Computed values

[TASK] interstitial O near the interface of amorphous SiO2 on amorphous InGaZnO4, 6.2 Å into the amorphous InGaZnO4 from interface 2, bonded to 1 In + 1 O + 1 Zn at charge +2, bonded to 2 Ga + 1 In + 1 Zn at charge -2 (remark: one site in one model; a metastable level in HSE06; the glass itself may hold the carrier; includes a wider rearrangement of the stack; not converged with the cell's size; its depth differs with its charge; the same calculation in HSE06 missed its lab check): thermodynamic charge-state transition energy (-1/-2) measured from the valence band top of amorphous InGaZnO4 = 0.74 eV